Simulation summary

crystal, symmetry, system, functional, remark, result
(101) surface of α-cristobalite SiO2 with a single-silanol density of 4.9 nm⁻², -, "B atom (in C6H19BHfN3O2; bonded to 2 O, and to O of the surface) of the adsorbed product of the step B-O-H* + Hf(NMe2)4 → B-O-Hf(NMe2)3* + HNMe2 (earlier: BCl3 binds at O-H and loses Cl as HCl, then H2O replaces the grafted group's Cl with OH, releasing HCl (twice)), adsorbed at a surface density of 0.61 × 10¹⁴ per cm²", PBEsol ΔSCF on r2SCAN+rVV10 geometries, "its lab check passed, but had no case like this; the product may have lower forms; less sure, as electrons probably drifted into a level that the hole pulls down", boron 1s ionisation energy referred to the adsorbate-free surface's vacuum level after calibration against a single measured line 198.22 eV
two-atom system of uncharged Cr and Zn in free space, -, "lowest-lying state found, measured from the free-atom dissociation limit", scalar-relativistic CCSD(T), not checked against measurements, interatomic potential at 0.6 Å 625.2 eV; interatomic potential at 0.7 Å 358.7 eV; interatomic potential at 0.8 Å 219.4 eV; interatomic potential at 0.9 Å 138.7 eV; interatomic potential at 1 Å 89.28 eV; interatomic potential at 1.1 Å 58.21 eV
zincblende aluminum monophosphide, F-43m, "Ti_Al defect, charge state +1, free-carrier scattering neglected", r2SCAN + T-matrix and Boltzmann transport, this method missed its lab check on dopants that give free carriers; the defect's scattering is probably a little low, defect density required to reduce the lattice thermal conductivity by 10% at 300 K 1e+19 cm^-3; defect density required to reduce the lattice thermal conductivity by 50% at 300 K 1.4e+20 cm^-3
gaseous Ru(NH2)3⁻, -, "singlet, anion of: triamidoruthenium", ωB97X-D3(BJ), -, Hirshfeld atomic charge of Ru -0.01 e; charge on each amido ligand (Hirshfeld) -0.33 e
N2H4 on acac-precovered Ru(0001) (2.5 acac/nm²), -, "1.59 nm² cell, acac: acetylacetonate", rev-vdW-DF2, -, net Bader charge of the adsorbate 0.34 e; Δφ on adsorption -0.29 eV; upper end of the adsorbate's harmonic vibrational spectrum 3343 cm⁻¹
Si22C22O33H66 model of organosilicate glass (SiCOH) with a methyl-to-silicon ratio of 1, -, "reaction Si-CH3 + NH3 → Si-NH2 + CH4 of one molecule with one Si-CH3 bond, attack at the Si of one SiO3C1 unit, 1.84 Å bond picked for low final-state energy, leaving C attached to 3 H and 1 Si at 110°, 112° and 112° to this bond", rev-vdW-DF2 on r2SCAN+rVV10 geometries, not checked against measurements; the glass is a bond-switching model, reactant complex energy with respect to the isolated molecule and the empty glass -0.22 eV
clean Mo(110), -, "inhibitor layer of methoxytrimethylsilane (bound by SiMe3(OMe) → SiC4H11O* + ½ H2), slab cell with a surface area of 1.54 nm²", rev-vdW-DF2//r2SCAN+rVV10, r2SCAN+rVV10 missed its lab check on layers' densities and losses, "areal density at saturation (limit: no sites left, or further molecules bound more than 0.9 eV less strongly than the first) 2.6 molecules per nm²"
RP-type layered perovskite Sr5Ti4O13, -, "(001) film at -3% biaxial strain, space group Ccce, the ideal Ruddlesden-Popper cell's axes a ≤ b", PBEsol on r2SCAN+rVV10 geometries, not checked against measurements, ⟨Z*aa⟩ of O -3.22 e; average Z*bb(O) -3.22 e; ⟨Z*cc⟩ of O -2.86 e